Formula  Space group  Functional  Remark  Result
SrTl₂O₂  R-3m, #166  r²SCAN+D3(BJ)  -  calculated band gap 2.00 eV
MnPt₂Ni₂  C2/m, #12  GGA-PBEsol  not the ground state  net magnetic moment 0.98 μB/atom
CsAlSi  P6₃/mmc, #194  PBEsol+SOC  doubtful: the gap is so narrow that the bands may be crossed or inverted  calculated smallest direct gap 0.175 eV
Cd₂Mg₂HgZnS₆  Cm, #8  GGA-PBEsol  -  hole mass (harmonic mean over directions) 0.488 m_e; shear modulus (Hill average) 18.87 GPa; Young's modulus (Hill average) 51.37 GPa; highest zone-centre vibration of the computed cell 369.7 cm⁻¹; energy of mixing from Cd2Hg3ZnS6 and Cd2Mg3ZnS6 in the Cm structure -1.393 meV/atom; Poisson's ratio (Hill average) 0.361